compound; case; functional; remark; result
aqueous cleavage of the Ti-N bond of Ti(OOH)(OH)2-NHTi(OH)3 (a cluster model of titanium nitride in peroxide) by F⁻; 3 additional explicit water molecules, 1 M etchant, pathway in which the metal first binds the incoming group; ωB97M-V/SMD//B3LYP-D4; "this method missed its lab check; the change with temperature is unreliable; the metal has fewer neighbors than in many solids, so may react far more easily than its film; the metal may hold too few waters; ωB97M-V's barriers on metals are below measured ones; forms with a further bridge, which can be much lower, were left out"; "overall free-energy barrier ΔG‡ (80 °C, largest climb from the reactants or any earlier minimum) 47.6 kJ mol⁻¹; log10 of the reaction rate per bond in 1/s from the Eyring equation at 80 °C with 1 M etchant 5.8"
Si-O bond breaking by H2O in the water-solvated Si(OSiH3)2(OH)-OSiH3 cluster model of SiO2; neat H₂O, associative path, 3 added explicit H₂O; ωB97M-V/SMD//B3LYP-D4; "this method missed its lab check; the change with temperature is unreliable"; "overall free-energy barrier ΔG‡ (80 °C, largest climb from the reactants or any earlier minimum) 93.4 kJ mol⁻¹; common logarithm of the transition-state theory (TST) rate per bond per second in pure water at 80 °C -0.9; overall free-energy barrier ΔG‡ (160 °C, largest climb from the reactants or any earlier minimum) 109.6 kJ mol⁻¹; common logarithm of the transition-state theory (TST) rate per bond per second in pure water at 160 °C -0.3"
the aqueous cleavage of the Ge-O bond of Ge(OH)F2-OGe(OH)3 (a cluster model of GeO2) by HF with H3O⁺; 3 further explicit waters, etchant at 1 mol/L, its parts already together, associative path; ωB97M-V/SMD//B3LYP-D4; "this method missed its lab check; the change with temperature is unreliable"; "Gibbs energy of activation at 80 °C taken as the largest increase from the reactants or any preceding minimum on or off the reaction path 43.6 kJ mol⁻¹; log10 of the pseudo-first-order Eyring rate constant per bond in s⁻¹ at 80 °C and 1 mol/L preassociated etchant 6.4"
the aqueous cleavage of the Si-F bond of Si(OH)F2-F by water; 3 further explicit waters, in pure water, associative path; ωB97M-V/SMD//B3LYP-D4; "this method missed its lab check; the change with temperature is unreliable"; "overall free-energy barrier ΔG‡ (80 °C, largest climb from the reactants or any earlier minimum) 41.2 kJ mol⁻¹; common logarithm of the transition-state theory (TST) rate per bond per second in pure water at 80 °C 6.8; overall free-energy barrier ΔG‡ (160 °C, largest climb from the reactants or any earlier minimum) 54.2 kJ mol⁻¹; common logarithm of the transition-state theory (TST) rate per bond per second in pure water at 160 °C 6.4"
wet-etch step in which water, with the help of H3PO4(aq), cleaves the Si-O bond of Si(OH)3-OB(OH)2 (model cluster for borosilicate glass); associative attack at 1 molar etchant, with 3 more water molecules included explicitly; ωB97M-V/SMD//B3LYP-D4; "this method missed its lab check; the change with temperature is unreliable"; "overall free-energy barrier ΔG‡ (80 °C, largest climb from the reactants or any earlier minimum) 85.2 kJ mol⁻¹; log10 of the reaction rate per bond in 1/s from the Eyring equation at 80 °C with 1 M etchant 0.3; overall free-energy barrier ΔG‡ (160 °C, largest climb from the reactants or any earlier minimum) 105.2 kJ mol⁻¹; log10 of the reaction rate per bond in 1/s from the Eyring equation at 160 °C with 1 M etchant 0.3"
Si–Ge bond cleavage in SiH(GeH3)(OH)-GeH3 (a cluster model of SiGe) by OH⁻ in aqueous solution; associative attack at 1 molar etchant, with 3 more water molecules included explicitly; ωB97M-V/SMD//B3LYP-D4; "this method missed its lab check; the change with temperature is unreliable; ωB97M-V's barriers for Ge and SiGe are far above those from measured etch rates"; "overall free-energy barrier ΔG‡ (80 °C, largest climb from the reactants or any earlier minimum) 53.7 kJ mol⁻¹; log10 of the reaction rate per bond in 1/s from the Eyring equation at 80 °C with 1 M etchant 4.9"
Si-Sn bond breaking by HF(aq) in SiGeSn modeled as a SiH2(OH)-SnH3 cluster; associative attack at 1 molar etchant, with 3 more water molecules included explicitly; ωB97M-V/SMD//B3LYP-D4; "this method missed its lab check; the change with temperature is unreliable"; "overall free-energy barrier ΔG‡ (80 °C, largest climb from the reactants or any earlier minimum) 65.8 kJ mol⁻¹; log10 of the reaction rate per bond in 1/s from the Eyring equation at 80 °C with 1 M etchant 3.1"
Si(SiH3)(SnH3)(OH)-SiH3/F⁻ etch reaction (SiGeSn cluster model, Si-Si bond breaking, aqueous); associative attack at 1 molar etchant, with 3 more water molecules included explicitly; ωB97M-V/SMD//B3LYP-D4; "this method missed its lab check; the change with temperature is unreliable"; "overall free-energy barrier ΔG‡ (80 °C, largest climb from the reactants or any earlier minimum) 78.2 kJ mol⁻¹; log10 of the reaction rate per bond in 1/s from the Eyring equation at 80 °C with 1 M etchant 1.3"
H3O⁺-mediated In–N bond hydrolysis in In(OH)2(H2O)–NHIn(OH)2(H2O) (InN cluster model) in aqueous solution; 3 extra explicit H2O, [etchant] = 1 M, hydrolysis pathway; ωB97M-V/SMD//B3LYP-D4; "this method missed its lab check; the change with temperature is unreliable; the metal has fewer neighbors than in many solids, so may react far more easily than its film; the metal may hold too few waters; ωB97M-V's barriers on metals are below measured ones; forms with a further bridge, which can be much lower, were left out"; "overall free-energy barrier ΔG‡ (80 °C, largest climb from the reactants or any earlier minimum) 78.1 kJ mol⁻¹; log10 of the reaction rate per bond in 1/s from the Eyring equation at 80 °C with 1 M etchant 1.3; overall free-energy barrier ΔG‡ (160 °C, largest climb from the reactants or any earlier minimum) 79.8 kJ mol⁻¹; log10 of the reaction rate per bond in 1/s from the Eyring equation at 160 °C with 1 M etchant 3.3"
the aqueous cleavage of the Ge-O bond of Ge(GeH3)3-OGeH3 (a cluster model of germanium's native oxide) by water; 3 further explicit waters, in pure water, direct path with no adduct; ωB97M-V/SMD//B3LYP-D4; "this method missed its lab check; the change with temperature is unreliable"; "overall free-energy barrier ΔG‡ (80 °C, largest climb from the reactants or any earlier minimum) 110.2 kJ mol⁻¹; common logarithm of the transition-state theory (TST) rate per bond per second in pure water at 80 °C -3.4; overall free-energy barrier ΔG‡ (160 °C, largest climb from the reactants or any earlier minimum) 124.4 kJ mol⁻¹; common logarithm of the transition-state theory (TST) rate per bond per second in pure water at 160 °C -2.0"
H3O⁺-assisted cleavage of the Ge–O bond by HF in water for the Ge(OH)2F-OGe(OH)3 cluster model of GeO2; 3 extra explicit H2O, [preassociated etchant] = 1 M, associative mechanism; ωB97M-V/SMD//B3LYP-D4; "this method missed its lab check; the change with temperature is unreliable"; "overall free-energy barrier ΔG‡ (80 °C, largest climb from the reactants or any earlier minimum) 38.1 kJ mol⁻¹; log10 of the pseudo-first-order Eyring rate constant per bond in s⁻¹ at 80 °C and 1 mol/L preassociated etchant 7.2"
Ti–O bond cleavage in TiF3-OTi(OH)3 (a cluster model of TiO2) by HF2⁻ in aqueous solution; 3 additional explicit water molecules, 1 M etchant, pathway in which the metal first binds the incoming group; ωB97M-V/SMD//B3LYP-D4; "this method missed its lab check; the change with temperature is unreliable; the metal has fewer neighbors than in many solids, so may react far more easily than its film; the metal may hold too few waters; ωB97M-V's barriers on metals are below measured ones; forms with a further bridge, which can be much lower, were left out"; "overall free-energy barrier ΔG‡ (80 °C, largest climb from the reactants or any earlier minimum) 45.9 kJ mol⁻¹; log10 of the reaction rate per bond in 1/s from the Eyring equation at 80 °C with 1 M etchant 6.1"
aqueous cleavage of the Si-N bond of Si(NH2)2-NH in the ring Si(NH2)2NH(SiH2NH) (a cluster model of silicon nitride) by F⁻; associative attack at 1 molar etchant, with 3 more water molecules included explicitly; ωB97M-V/SMD//B3LYP-D4; "this method missed its lab check; the change with temperature is unreliable; ωB97M-V's Si-N barriers are far below those from measured etch rates"; "overall free-energy barrier ΔG‡ (80 °C, largest climb from the reactants or any earlier minimum) 66.2 kJ mol⁻¹; log10 of the reaction rate per bond in 1/s from the Eyring equation at 80 °C with 1 M etchant 3.1"
acid hydrolysis of the Si-O bond in the silicon oxynitride cluster model Si(NHSiH3)(OSiH3)(OH)-OSiH3 by aqueous H3O⁺; associative attack at 1 molar etchant, with 3 more water molecules included explicitly; ωB97M-V/SMD//B3LYP-D4; "this method missed its lab check; the change with temperature is unreliable"; "overall free-energy barrier ΔG‡ (80 °C, largest climb from the reactants or any earlier minimum) 66.0 kJ mol⁻¹; log10 of the reaction rate per bond in 1/s from the Eyring equation at 80 °C with 1 M etchant 3.1; overall free-energy barrier ΔG‡ (160 °C, largest climb from the reactants or any earlier minimum) 81.3 kJ mol⁻¹; log10 of the reaction rate per bond in 1/s from the Eyring equation at 160 °C with 1 M etchant 3.2"
the aqueous cleavage of the Ge-Si bond of Ge(SiH3)(OH)2-SiH3 (a cluster model of SiGe) by HF2⁻; 1 further explicit water, etchant at 1 mol/L, associative path; ωB97M-V/SMD//B3LYP-D4; "this method missed its lab check; the change with temperature is unreliable; rough, as its top isn't a saddle; with so few waters the separated reactants lie too high, so the etchant seems too reactive; ωB97M-V's barriers for Ge and SiGe are far above those from measured etch rates"; "overall free-energy barrier ΔG‡ (80 °C, largest climb from the reactants or any earlier minimum) 139.3 kJ mol⁻¹; log10 of the reaction rate per bond in 1/s from the Eyring equation at 80 °C with 1 M etchant -7.7"
Si cluster model SiH2(OH)-SiH3 undergoing Si-Si oxidation by aqueous peroxyacetic acid; with 3 extra water molecules treated explicitly, 1 mol L⁻¹ etchant, oxidation via a multistep mechanism; ωB97M-V/SMD//B3LYP-D4; "this method missed its lab check; the change with temperature is unreliable"; "overall free-energy barrier ΔG‡ (80 °C, largest climb from the reactants or any earlier minimum) 95.5 kJ mol⁻¹; log10 of the reaction rate per bond in 1/s from the Eyring equation at 80 °C with 1 M etchant -1.3"
the aqueous cleavage of the In-P bond of InCl2(H2O)-PH2 (a cluster model of InP) by acid hydrolysis with H3O⁺; 3 further explicit waters, etchant at 1 mol/L, hydrolysis; ωB97M-V/SMD//B3LYP-D4; "this method missed its lab check; the change with temperature is unreliable; the metal has fewer neighbors than in many solids, so may react far more easily than its film; the metal may hold too few waters; ωB97M-V's barriers on metals are below measured ones"; "overall free-energy barrier ΔG‡ (80 °C, largest climb from the reactants or any earlier minimum) 90.8 kJ mol⁻¹; log10 of the reaction rate per bond in 1/s from the Eyring equation at 80 °C with 1 M etchant -0.6; overall free-energy barrier ΔG‡ (160 °C, largest climb from the reactants or any earlier minimum) 108.1 kJ mol⁻¹; log10 of the reaction rate per bond in 1/s from the Eyring equation at 160 °C with 1 M etchant -0.1"
aqueous cleavage of the Hf-O bond of Hf(OH)3-OY(OH)2(H2O) (a cluster model of doped or mixed HfO2) by HCl; route starting with metal binding of the new group, in 1 M pre-associated etchant with 3 extra explicit solvent waters; ωB97M-V/SMD//B3LYP-D4; "this method missed its lab check; the change with temperature is unreliable; the metal has fewer neighbors than in many solids, so may react far more easily than its film; the metal may hold too few waters; ωB97M-V's barriers on metals are below measured ones; forms with a further bridge, which can be much lower, were left out"; "overall free-energy barrier ΔG‡ (80 °C, largest climb from the reactants or any earlier minimum) 81.2 kJ mol⁻¹; log10 of the pseudo-first-order Eyring rate constant per bond in s⁻¹ at 80 °C and 1 mol/L preassociated etchant 0.9"
Si–C bond cleavage by aqueous F⁻ in the low-k organosilicate cluster model Si(OSiH3)3-CH3; associative attack at 1 molar etchant, with 3 more water molecules included explicitly; ωB97M-V/SMD//B3LYP-D4; "this method missed its lab check; the change with temperature is unreliable; B3LYP-D4 and ωB97M-V disagree, so the saddle may be misplaced"; "overall free-energy barrier ΔG‡ (80 °C, largest climb from the reactants or any earlier minimum) 201.6 kJ mol⁻¹; log10 of the reaction rate per bond in 1/s from the Eyring equation at 80 °C with 1 M etchant -16.9"
aqueous cleavage of the In-O bond of In(OH)2(H2O)-OGa(OH)2(H2O) (a cluster model of an oxide of In, Ga, Zn or Sn, such as IGZO or ITO) by F⁻; 3 additional explicit water molecules, 1 M etchant, pathway in which the metal first binds the incoming group; ωB97M-V/SMD//B3LYP-D4; "this method missed its lab check; the change with temperature is unreliable; the metal has fewer neighbors than in many solids, so may react far more easily than its film; the metal may hold too few waters; ωB97M-V's barriers on metals are below measured ones; forms with a further bridge, which can be much lower, were left out"; "overall free-energy barrier ΔG‡ (80 °C, largest climb from the reactants or any earlier minimum) 30.7 kJ mol⁻¹; log10 of the reaction rate per bond in 1/s from the Eyring equation at 80 °C with 1 M etchant 8.3"
breaking of the silicon-silicon bond in Si(SiH3)(OH)F-SiH3 (a molecular model of silicon) by the HF2⁻ ion in water; associative attack at 1 molar etchant, with 3 more water molecules included explicitly; ωB97M-V/SMD//B3LYP-D4; "this method missed its lab check; the change with temperature is unreliable"; "overall free-energy barrier ΔG‡ (80 °C, largest climb from the reactants or any earlier minimum) 62.1 kJ mol⁻¹; log10 of the reaction rate per bond in 1/s from the Eyring equation at 80 °C with 1 M etchant 3.7"
Ga-O bond breaking by HCl(aq) in Ga2O3 modeled as a Ga(OH)F(H2O)-OGa(OH)2(H2O) cluster; route starting with metal binding of the new group, in 1 M pre-associated etchant with 3 extra explicit solvent waters; ωB97M-V/SMD//B3LYP-D4; "this method missed its lab check; the change with temperature is unreliable; the metal has fewer neighbors than in many solids, so may react far more easily than its film; the metal may hold too few waters; ωB97M-V's barriers on metals are below measured ones; forms with a further bridge, which can be much lower, were left out"; "overall free-energy barrier ΔG‡ (80 °C, largest climb from the reactants or any earlier minimum) 42.4 kJ mol⁻¹; log10 of the pseudo-first-order Eyring rate constant per bond in s⁻¹ at 80 °C and 1 mol/L preassociated etchant 6.6"
aqueous-phase Si-N cleavage by HF + HCl in Si(NH2)3-N(SiH3)2 (SiN cluster model); 3 extra explicit H2O, [preassociated etchant] = 1 M, associative mechanism; ωB97M-V/SMD//B3LYP-D4; "this method missed its lab check; the change with temperature is unreliable; probably overstates the barrier, as another protonated group would leave first; ωB97M-V's Si-N barriers are far below those from measured etch rates"; "overall free-energy barrier ΔG‡ (80 °C, largest climb from the reactants or any earlier minimum) 83.1 kJ mol⁻¹; log10 of the pseudo-first-order Eyring rate constant per bond in s⁻¹ at 80 °C and 1 mol/L preassociated etchant 0.6"
Ge-Si bond breaking by HF(aq) in SiGe modeled as a Ge(OH)2F-SiH3 cluster; associative attack at 1 molar etchant, with 3 more water molecules included explicitly; ωB97M-V/SMD//B3LYP-D4; "this method missed its lab check; the change with temperature is unreliable; ωB97M-V's barriers for Ge and SiGe are far above those from measured etch rates"; "overall free-energy barrier ΔG‡ (80 °C, largest climb from the reactants or any earlier minimum) 202.3 kJ mol⁻¹; log10 of the reaction rate per bond in 1/s from the Eyring equation at 80 °C with 1 M etchant -17.1"
the aqueous cleavage of the Si-N bond of Si(NH2)2F-NHSiH3 (a cluster model of silicon nitride) by HF; 4 further explicit waters, etchant at 1 mol/L, associative path; ωB97M-V/SMD//B3LYP-D4; "this method missed its lab check; the change with temperature is unreliable; probably overstates the barrier, as another protonated group would leave first; ωB97M-V's Si-N barriers are far below those from measured etch rates"; "overall free-energy barrier ΔG‡ (80 °C, largest climb from the reactants or any earlier minimum) 57.8 kJ mol⁻¹; log10 of the reaction rate per bond in 1/s from the Eyring equation at 80 °C with 1 M etchant 4.3"
the aqueous oxidation of the Si-Si bond of SiH2(OH)-SiH2OH (a cluster model of silicon) by H2O2; 3 further explicit waters, etchant at 1 mol/L, multistep oxidation; ωB97M-V/SMD//B3LYP-D4; "this method missed its lab check; the change with temperature is unreliable"; "overall free-energy barrier ΔG‡ (80 °C, largest climb from the reactants or any earlier minimum) 97.8 kJ mol⁻¹; log10 of the reaction rate per bond in 1/s from the Eyring equation at 80 °C with 1 M etchant -1.6"
the aqueous cleavage of the Si-N bond of Si(OSi(OH)3)(OH)2-NHSiH3 (a cluster model of nitride with silica on it) by HF with H3O⁺; 3 further explicit waters, etchant at 1 mol/L, its parts already together, associative path; ωB97M-V/SMD//B3LYP-D4; "this method missed its lab check; the change with temperature is unreliable; ωB97M-V's Si-N barriers are far below those from measured etch rates"; "overall free-energy barrier ΔG‡ (80 °C, largest climb from the reactants or any earlier minimum) 39.5 kJ mol⁻¹; log10 of the pseudo-first-order Eyring rate constant per bond in s⁻¹ at 80 °C and 1 mol/L preassociated etchant 7.0"
the aqueous oxidation of the Si-Si bond of SiH(SiH3)(OH)-SiH3 (a cluster model of silicon) by HO2⁻; 3 further explicit waters, etchant at 1 mol/L, multistep oxidation; ωB97M-V/SMD//B3LYP-D4; "this method missed its lab check; the change with temperature is unreliable"; "overall free-energy barrier ΔG‡ (80 °C, largest climb from the reactants or any earlier minimum) 30.1 kJ mol⁻¹; log10 of the reaction rate per bond in 1/s from the Eyring equation at 80 °C with 1 M etchant 8.4"
aqueous-phase Si-N cleavage by HF + HCl in Si(OH)3-NHSiH3 (SiN cluster model); 3 extra explicit H2O, [preassociated etchant] = 1 M, associative mechanism; ωB97M-V/SMD//B3LYP-D4; "this method missed its lab check; the change with temperature is unreliable; ωB97M-V's Si-N barriers are far below those from measured etch rates"; "overall free-energy barrier ΔG‡ (80 °C, largest climb from the reactants or any earlier minimum) 31.9 kJ mol⁻¹; log10 of the pseudo-first-order Eyring rate constant per bond in s⁻¹ at 80 °C and 1 mol/L preassociated etchant 8.2"
the aqueous cleavage of the Si-N bond of Si(NH2)3-NHSiF3 (a cluster model of silicon nitride) by HF2⁻; 3 further explicit waters, etchant at 1 mol/L, associative path; ωB97M-V/SMD//B3LYP-D4; "this method missed its lab check; the change with temperature is unreliable; probably overstates the barrier, as another protonated group would leave first; ωB97M-V's Si-N barriers are far below those from measured etch rates"; "overall free-energy barrier ΔG‡ (80 °C, largest climb from the reactants or any earlier minimum) 78.7 kJ mol⁻¹; log10 of the reaction rate per bond in 1/s from the Eyring equation at 80 °C with 1 M etchant 1.2"
H3O⁺-mediated Si–N bond hydrolysis in Si(NH2)3–NHCH3 (SiCN cluster model) in aqueous solution; associative attack at 1 molar etchant, with 3 more water molecules included explicitly; ωB97M-V/SMD//B3LYP-D4; "this method missed its lab check; the change with temperature is unreliable; probably overstates the barrier, as another protonated group would leave first; ωB97M-V's Si-N barriers are far below those from measured etch rates"; "overall free-energy barrier ΔG‡ (80 °C, largest climb from the reactants or any earlier minimum) 41.0 kJ mol⁻¹; log10 of the reaction rate per bond in 1/s from the Eyring equation at 80 °C with 1 M etchant 6.8; overall free-energy barrier ΔG‡ (160 °C, largest climb from the reactants or any earlier minimum) 40.2 kJ mol⁻¹; log10 of the reaction rate per bond in 1/s from the Eyring equation at 160 °C with 1 M etchant 8.1"
aqueous cleavage of the Ge-O bond of Ge(GeH3)3-OH (a cluster model of germanium) by H2O2 (keeping its O-O bond); associative attack at 1 molar etchant, with 3 more water molecules included explicitly; ωB97M-V/SMD//B3LYP-D4; "this method missed its lab check; the change with temperature is unreliable"; "overall free-energy barrier ΔG‡ (80 °C, largest climb from the reactants or any earlier minimum) 116.7 kJ mol⁻¹; log10 of the reaction rate per bond in 1/s from the Eyring equation at 80 °C with 1 M etchant -4.4"